Task: estimate the DD-RSH-CAM result for C$_4$H$_2$N$_4$S$_4$ (C2/c, monoclinic) (external pressure of 1.5 GPa).
Answer: calculated minimum direct band gap 5.713 eV